[r2SCAN] B₂Ta₂V₃ [C2/m, #12]: electronic DOS at the Fermi energy = 0.65 per eV per atom
[r2SCAN] AuNi₄Se₈ [F4̄3m, #216]: electronic DOS at the Fermi energy = 0.63 per eV per atom
[r2SCAN] GeNb₆Pt [Pm3̄, #200]: electronic DOS at the Fermi energy = 1.21 per eV per atom
[r2SCAN] La₃Rh₈Y [R3m, #160]: electronic DOS at the Fermi energy = 0.42 per eV per atom